DFT results

alpha-silicon nitride, biaxially strained by +1.5% in the (112̄0) plane by GFN1-xTB (tight binding) -> CBM effective mass 0.93 m_0 [lab value: Si3N4 (amorphous): electron mass = 0.5 m_e (film, approximate value)]